First-principles data

r2SCANh predicts that InGaP2 (P3m1) has a calculated bandgap energy of 1.58 eV. In experiments on Ga0.5In0.5P (alloy, F-43m), the band gap is 1.85 eV (direct).